Computed values

Within Boltzmann equation in PET-OMat, on a structure that the potential relaxed and DFT didn't, MgMnTe2 (P-4m2) (temperature: 300) is found to have an average fractional linewidth Γ/ω at T = 300 K from the phonon BTE with an ML potential of 1.13 %, a relative coherence contribution to the lattice thermal conductivity at 300 K (BTE, machine-learned potential) of 0.40 %, a proportion of heat-carrying phonon scattering due to 4-phonon interactions at 300 K (Peierls-Boltzmann equation, machine-learning force field) of 31.5 % and a phonon mean free path at which the normalized cumulative κ_L reaches 0.5 (BTE with an MLFF, T = 300 K) of 233.8 nm. FeTi2O5 (Cmcm) (temperature: 300) was studied in Boltzmann equation in PET-OMat, on a structure that the potential relaxed and DFT didn't, where its average fractional linewidth Γ/ω at T = 300 K from the phonon BTE with an ML potential equals 5.39 %, its relative coherence contribution to the lattice thermal conductivity at 300 K (BTE, machine-learned potential) equals 15.72 %, its proportion of heat-carrying phonon scattering due to 4-phonon interactions at 300 K (Peierls-Boltzmann equation, machine-learning force field) equals 8.4 % and its phonon mean free path at which the normalized cumulative κ_L reaches 0.5 (BTE with an MLFF, T = 300 K) equals 23.1 nm.